[LAK on r2SCAN geometries] a-InGaZnO4 obtained at a quenching rate of 270 K ps⁻¹, O atom (bonded to 1 In, 1 Ga and 1 Zn; 3.66 Å from the defect) at interstitial H (charge +1; as a hydroxyl; nearest metals Zn at 2.3 Å, In at 2.6 Å, Ga at 2.6 Å, Zn at 2.7 Å and In at 3.0 Å) (remark: such values missed their lab check; a learned potential made the glass): ¹⁷O C_Q = 5.02 MHz
[HSE06 on r2SCAN geometries] amorphous ternary oxide containing indium and zinc in a mole ratio of 1 to 3, O atom (bonded to 1 In and 3 Zn; 2.99 Å from the defect) at interstitial H (charge -1; as H on metal; nearest metals In at 2.0 Å, In at 2.1 Å, Zn at 2.4 Å, Zn at 2.6 Å and Zn at 2.7 Å) (remark: such values missed their lab check; a learned potential made the glass; usually not the lowest form at this charge): ¹⁷O C_Q = -2.63 MHz
[HSE06 on r2SCAN geometries] amorphous In-Ga-Zn-O (In:Ga:Zn = 1:4:1), O atom (bonded to 2 Ga and 1 Zn; 3.31 Å from the defect) at an O vacancy holding two H (charge +2; as one H on metal and a hydroxyl; the missing O was bonded to 3 Ga; nearest metals Ga at 1.8 Å, Ga at 2.4 Å, Ga at 2.8 Å, Ga at 2.9 Å and Ga at 3.1 Å) (remark: such values missed their lab check; a learned potential made the glass): ¹⁷O C_Q = 4.78 MHz
[DFT (r2SCAN)] amorphous In-Ga-Zn oxide (In:Ga:Zn = 2:3:1), O atom (bonded to 2 Ga; 1.95 Å from the defect) at interstitial H (charge +1; as a hydroxyl; nearest metals Ga at 2.6 Å, Zn at 2.6 Å, Ga at 2.6 Å, Ga at 2.9 Å and Ga at 3.3 Å) (remark: such values missed their lab check; a learned potential made the glass; the sign means little, as η is near 1): ¹⁷O C_Q = -4.89 MHz, electric field gradient asymmetry parameter = 0.94
[LAK on r2SCAN geometries] amorphous Ga-Zn oxide (Ga:Zn = 1:5), O atom (bonded to 1 Ga and 3 Zn; 3.09 Å from the defect) at an O vacancy (charge +2; the missing O was bonded to 4 Zn; nearest metals Zn at 1.9 Å, Zn at 2.4 Å, Zn at 2.7 Å, Zn at 2.8 Å and Ga at 3.1 Å) (remark: such values missed their lab check; a learned potential made the glass; includes a lasting rearrangement of the glass): ¹⁷O C_Q = 1.94 MHz
[DFT (r2SCAN)] amorphous ternary oxide containing indium and zinc in a mole ratio of 1 to 1, O atom (bonded to 2 In and 2 Zn; 2.74 Å from the defect) at interstitial H (charge +1; as a hydroxyl; nearest metals In at 2.3 Å, Zn at 2.5 Å, In at 2.6 Å, In at 2.6 Å and In at 2.9 Å) (remark: such values missed their lab check; a learned potential made the glass): ¹⁷O C_Q = -1.00 MHz, electric field gradient asymmetry parameter = 0.67
[LAK on r2SCAN geometries] amorphous In-Ga-Zn-O (In:Ga:Zn = 4:2:3), O atom (bonded to 2 Ga and 1 Zn; 2.92 Å from the defect) at an O vacancy (charge 0; the missing O was bonded to 2 In and 1 Ga; nearest metals Ga at 1.6 Å, In at 1.8 Å, In at 1.9 Å, In at 3.1 Å and Ga at 3.3 Å) (remark: such values missed their lab check; a learned potential made the glass): ¹⁷O C_Q = 4.29 MHz
[HSE06 on r2SCAN geometries] amorphous ternary oxide containing indium and gallium in a mole ratio of 1 to 2, O atom (bonded to 3 Ga; 3.10 Å from the defect) at interstitial H (charge +1; as a hydroxyl; nearest metals Ga at 2.5 Å, Ga at 2.6 Å, In at 2.7 Å, Ga at 2.7 Å and In at 2.9 Å) (remark: such values missed their lab check; a learned potential made the glass; includes a lasting rearrangement of the glass): ¹⁷O C_Q = 5.99 MHz
[DFT (r2SCAN)] amorphous ternary oxide containing indium and gallium in a mole ratio of 2 to 1, O atom (bonded to 3 In and 1 Ga at 1.88 to 2.26 Å), defect-free, quenched sample 2 (remark: such values missed their lab check; a learned potential made the glass): ¹⁷O C_Q = -1.94 MHz, electric field gradient asymmetry parameter = 0.43
[LAK on r2SCAN geometries] amorphous In-Ga-Zn-O (In:Ga:Zn = 4:1:1), O atom (bonded to 3 In and 1 Ga; 2.45 Å from the defect) at interstitial H (charge +1; as a hydroxyl; nearest metals In at 2.6 Å, Zn at 2.6 Å, In at 2.7 Å, In at 2.8 Å and Ga at 3.2 Å) (remark: such values missed their lab check; a learned potential made the glass): ¹⁷O C_Q = 2.13 MHz
[LAK on r2SCAN geometries] amorphous In-Ga-Zn oxide (In:Ga:Zn = 2:1:1), O atom (bonded to 3 In and 1 Zn; 3.83 Å from the defect) at interstitial H (charge +1; as a hydroxyl; nearest metals Ga at 2.4 Å, In at 2.5 Å, Zn at 2.6 Å, In at 2.6 Å and Zn at 3.0 Å) (remark: such values missed their lab check; a learned potential made the glass): ¹⁷O C_Q = -2.17 MHz